Calculated properties

| Compound | Symmetry | Case | Method | Result |
|---|---|---|---|---|
| AuCu2I3 | P3m1 | +2.4% uniaxial strain along [11-20], other dimensions held | PBE+D4 | CBM effective mass 0.10 m₀ |
| Ga4P3Bi | P-4m2, #115 | - | SevenNet-l3i5 (machine-learned potential) | cell volume per atom 24 Å^3/atom |